DFT results

compound & space group & system & theory & remark & result \\
\hline
Ba10Al3Ge7 & P63/mcm & (10-11) surface, ending in AlGe over Ba & r²SCAN & - & tensile surface stress averaged over directions 0.1 N/m \\
zinc-blende boron arsenide & - & diffusion of the S_{As}-V_{As} complex, charge state 0 & RPA+ on r2SCAN's orbitals & In r2SCAN the search met a form with two or more host atoms on other elements' sites, 4.0 eV under the path's top; The program warned of excitonic_instability at the lowest form or on the highest hop, so an electronic state may not be the lowest; At the highest saddle the closed shell isn't the lowest electronic state; r2SCAN's gap at that k-point is only 0.37 eV in one structure, and the RPA is unsure at small gaps; r2SCAN's own value at that k-point differs by 0.62 eV from that with the cell's usual sampling, so the defect's levels disperse or its state differs; this method missed its lab check & migration barrier (in all three dimensions) 6.02 eV \\
(010)-oriented monoclinic CsUO5SeCl surface & P2_1/c & Cl-terminated, with O, O, USe, 2 O and O beneath, from the bulk band edges & r²SCAN & - & electron affinity 6.31 eV \\
TiCrC2 & P63/mmc & (0001) surface, ending in half a plane of Cr over C & r²SCAN & - & tensile surface stress averaged over directions -3.8 N/m \\
(010)-oriented orthorhombic Pd2As surface & Cmc2_1 & As-terminated, with Pd and Pd beneath & r²SCAN & - & outer atoms move out from slab middle (As) -0.23 Å \\
rutile tin dioxide & P4_2/mnm & nitrogen–gallium complex (N_{O}–Ga_{Sn}) & PBE0 & - & binding energy (positive if they attract) (Ga_Sn(-1) + N_O(0) → Ga_Sn–N_O(-1)) 0.10 eV \\
orthorhombic calcium thiogallate & Fddd & antisite sulfur on the gallium sublattice, Wyckoff site 32h, x = 0.12, y = 0.26, z = 0.75, growth conditions giving the lowest defect formation energy & r2SCAN with HSE06 band edges & - & formation energy with Fermi level at valence band top (charge -3) 9.15 eV \\
CaMnGe & P4/nmm & (001) surface, ending in Ca over Ge & r²SCAN & - & tensile surface stress averaged over directions 1.0 N/m \\
(100)-oriented tetragonal RuMg2O4 surface & P4_122 & terminated by a half-occupied layer of O, with 2 Mg beneath, from the bulk band edges & HSE06 & - & ionization energy 4.33 eV \\
trigonal potassium hexafluoroiridate(IV) & P-3m1 & (01-11) facet, terminated by 2 F, with F beneath & r²SCAN & - & outer atoms move out from slab middle (F) -0.01 Å \\
(111)-oriented γ-germanium nitride surface & Fd-3m & terminated by a half-occupied layer of Ge, with Ge and 4 N beneath & r²SCAN & - & tensile surface stress averaged over directions -1.9 N/m \\
(010)-oriented monoclinic Ag2GeS3 surface & Cc & Ag-terminated, with S beneath & r²SCAN & - & surface energy 0.43 J/m2 \\
triclinic TeSe & P1 & fluorine dopant on a selenium site, crystallographic site 1a located at 0.5, 0.23, 0.68 & r2SCAN+rVV10 with HSE06 band edges & - & emission width at 300 K (hole capture at charge -1) 0.21 eV \\
(210)-oriented tetragonal Bi2Ca2Ba2O surface & I4/mmm & Bi2Ca2Ba2O-terminated, with Bi2Ca2Ba2O beneath, from the bulk band edges & r2SCAN+rVV10 & - & electron affinity 2.70 eV \\
(101)-oriented tetragonal Al8Fe4Dy surface & I4/mmm & Al-terminated, with Fe2Al2 beneath and, on the other side, Al-terminated, with DyFe2Al2 beneath & r²SCAN & - & mean surface energy 1.84 J/m²; mean tensile surface stress averaged over directions 0.5 N/m \\
Cd7ZnTe8 & F-43m & (110) surface, ending in Te over half a plane of Cd4Te2 and Cd3ZnTe4 & r2SCAN+rVV10 & - & filled surface states above valence top 0.14 eV; tensile surface stress averaged over directions 0.3 N/m \\
orthorhombic CuYS2 & Pnma & magnesium dopant on a copper site, growth conditions giving the lowest defect formation energy & r2SCAN with HSE06 band edges & further charges may be stable & formation energy with Fermi level at valence band top (charge +1) -0.25 eV \\
Bi3TaO7 & P-1 & Ta on Bi's site, site 2i at 0.49 0.01 0.76 & HSE06 & further charges may be stable & transition level above valence band (+2/0) 3.20 eV; transition level below conduction band (+2/0) 0.53 eV \\
orthorhombic MgCu2SiSe2S2 & Fmm2 & nitrogen dopant on a selenium site & DD-RSH-CAM & further charges may be stable & transition level above valence band (0/-1) 1.20 eV; transition level below conduction band (0/-1) 1.80 eV \\
Ta3MnRu4 & Pmmm & (001) surface, ending in MnRu over Ta & r²SCAN & - & work function 4.31 eV \\
beta-gallium oxide & C2/m & silicon–aluminum complex (Si_{Ga}–Al_{Ga}) & HSE06 & - & binding energy (positive if they attract) (Al_Ga(0) + Si_Ga(+1) → Al_Ga–Si_Ga(+1)) 0.00 eV \\
(311)-oriented cubic V2TiO4 surface & Fd-3m & V-terminated, with 4 O beneath, from the bulk band edges & HSE06 & - & electron affinity 1.89 eV \\
(10-10)-oriented trigonal Cu2YbLiP2 surface & P-3m1 & terminated by a half-occupied layer of LiYb, with CuP beneath & r²SCAN & - & moment within spheres of topmost atoms (Yb) 0.25 μB \\
(110)-oriented orthorhombic TaZrCr2O8 surface & Cmmm & terminated by 2 O, with 2 Cr beneath and, on the other side, terminated by 2 O, with ZrTa beneath & r²SCAN & - & mean surface energy 1.22 J/m²; mean tensile surface stress averaged over directions 0.7 N/m \\
monoclinic Ge2SiS4 & P2_1/c & sulfur interstitial, growth conditions giving the lowest defect formation energy & r2SCAN+rVV10 with HSE06 band edges & further charges may be stable & formation energy with Fermi level at valence band top (charge +2) 0.56 eV; formation energy with Fermi level at valence band top (charge +1) 0.94 eV; formation energy with Fermi level at valence band top (charge 0) 1.16 eV; formation energy with Fermi level at valence band top (charge -2) 5.08 eV \\
cubic ordered Ga0.75Al0.25P & P-43m & - & r²SCAN & - & volume 20.4 Å³/atom \\
cubic lithium hydride & Fm-3m & copper dopant on a lithium site, growth conditions giving the lowest defect formation energy & r2SCAN with HSE06 band edges & - & formation energy with Fermi level in mid gap 1.35 eV \\
trigonal SnGaBaH & P3m1 & nitrogen dopant on a tin site, in equilibrium with the host's decomposition products & r2SCAN with HSE06 band edges & - & formation energy with Fermi level at valence band top (charge +1) 2.79 eV; formation energy with Fermi level at valence band top (charge 0) 3.31 eV; formation energy with Fermi level at valence band top (charge -1) 3.84 eV \\
monoclinic Ga2Na8O7 & P2_1/c & antisite gallium on the sodium sublattice, lattice site 4e (-0.0, 0.23, 0.13), growth environment where the defect forms most readily & r2SCAN with HSE06 band edges & - & formation energy with Fermi level at valence band top (charge +2) -4.64 eV; formation energy with Fermi level at valence band top (charge 0) 1.67 eV \\
(110)-oriented orthorhombic ordered Mg0.5Zn0.5Se surface & Pmn2_1 & MgZnSe2-terminated, with MgZnSe2 beneath, from the bulk band edges & HSE06 & - & electron affinity 3.57 eV \\
tetragonal tin(II) oxysulfate & P-42_1c & - & r2SCAN with HSE06 band edges & - & n type limit below conduction band 2.88 eV \\
gallium arsenide & - & copper–carbon complex (Cu_{Ga}–C_{As}) & HSE06 & - & binding energy (positive if they attract) (C_As(-1) + Cu_Ga(0) → C_As–Cu_Ga(-1)) -0.38 eV; binding energy (positive if they attract) (C_As(-1) + Cu_Ga(-1) → C_As–Cu_Ga(-2)) -0.55 eV; binding energy (positive if they attract) (C_As(-1) + Cu_Ga(-2) → C_As–Cu_Ga(-3)) -0.87 eV \\